Calculated properties

ordered HgSn₂Se₂.₅Te₀.₅ [P3m1] was studied in SCAN, where its density of states within about 0.4 eV of the Fermi level equals 0.364 states/eV per atom.
Ag1 Au1 Hf8 Rh2 [I4/mmm] was studied in TM, where its density of states within about 0.4 eV of the Fermi level equals 0.610 states/eV per atom and its energy of mixing from Hf4RhAu and Hf4RhAg in the P4/mmm structure equals -1.407 meV/atom.